First-principles data

Task: estimate the DFT-r2SCAN result for a defect pair of a Hf atom occupying a Zr lattice site and a Ta atom occupying a Zr lattice site in m-ZrO2 (q = +1) (remark: such values missed their lab check, which had only other elements).
Answer: initial-state Zr 3d binding-energy shift from the perfect crystal (one atom 3.2 Å from the defect's centre) 0.23 eV, initial-state Zr 3d binding-energy shift from the perfect crystal (one atom 4.4 Å from the defect's centre) 0.12 eV and initial-state Zr 3d binding-energy shift from the perfect crystal (one atom 5.2 Å from the defect's centre) 0.25 eV